Calculated properties

hexagonal SnC (space group #186) by PBE => calculated minimum direct band gap 1.228 eV
Pb2ZrSnO6 (space group P4/mmm) by PBEsol => calculated minimum direct band gap 2.407 eV